Calculated properties

[GW (G0W0@PBE)] NaNCO (space group R3m, rhombohedral), at 2.5 GPa: computed smallest valence-to-conduction band gap at the same k-point = 7.984 eV